## (100) orthorhombic CaHfO3 surface in #62, outermost layer 2 O, subsurface CaO, from the bulk band edges
HSE06 results
electron affinity: 1.34 eV

## (110) Nb2VO6 surface in #136, outermost layer 3 O, subsurface Nb4V2O6
r2SCAN results
tensile surface stress averaged over directions: 1.1 N/m